Calculated properties

Within PBE+U, YbFe2O4 (No. 166) is found to have a ΔH_f of -2.21 eV atom⁻¹.